DFT results

| Formula | Space group | System | Method | Remark | Result |
|---|---|---|---|---|---|
| Sc2YN3 | P-3m1 | - | PET-OMat-S (machine-learned potential) | - | lowest optical phonon frequency at Γ (imaginary shown as negative) 92.29 cm-1 |
| WGeSi | Cm | - | DFT (r2SCAN) | - | volume per atom 14 Å³/atom |
| CdZnS2 | P-6m2 | - | HSE06@PBE | - | calculated Eg^dir 1.304 eV |
| VRuNb2O8 | #71 | ε_biax = -2% in the (001) plane | DFT (PBEsol) | doubtful | net magnetic moment μ 0.0 μB per atom |
| RhPd | #123 | uniaxial strain ε = -3.6% along [110] | DFT (PBEsol) | - | unit-cell parameter a 2.680 angstrom; c-axis length 3.873 angstrom; ρ_calc 12.51 g/cm3; average nearest-neighbor distance 2.678 angstrom; smallest first-neighbour distance of rhodium 2.678 angstrom; longest Rh bond length in the first coordination shell 2.740 angstrom |
| BiVSe4 | #11 | starting from the P21/m structure | PET-OMat-S (machine-learned potential) | - | heat of formation -0.4 eV per atom |
| α-rhombohedral B | - | uniaxial strain ε = +1.5% along [1-100] | DFT-LDA | - | E_strained − E_unstrained 2.144 meV/atom; uniaxial stress (tension positive) 6.524 GPa |
| Na4LiBr5 | I4/mmm | +0.5% uniaxial strain along [001] | DFT (PBE) | - | volume per atom 26 Å³/atom |